DFT results

At the SCAN+rVV10 level, a neutral missing Zn atom (VZn) (next to 4 S) in rhombohedral Cd2ZnS2Se (space group R3, rhombohedral) (48-atom cell, from the pure elements) (remark: doubtful: it includes the strain energy of another functional's geometry) shows an E_f of 4.18 eV.